Task: estimate the DFT-PBEsol result for strontium nitride (C2/m, #12) (ε_[100] = -3%, uniaxial).
Answer: volume 20.8 Å³/atom

Task: estimate the rev-vdW-DF2 result for a two-dimensional (2D) nanosheet of ordered GeSe$_{0.5}$Te$_{0.5}$.
Answer: lattice constant a 4.088 Å, lattice constant b 4.289 Å, mean distance to the nearest neighbour 2.653 Å and height between the outermost atoms 8.763 Å